Computed values

TaW(001) surface [P-1, #2], 9.1 Å film; HSE06 (remark: doubtful: it includes the strain energy of another functional's geometry); surface formation energy 2.94 J/m^2
K₃ReH₆(110) surface [Fm-3m, #225], 9.0 Å film; HSE06 (remark: doubtful); E_vac − E_VBM 2.16 eV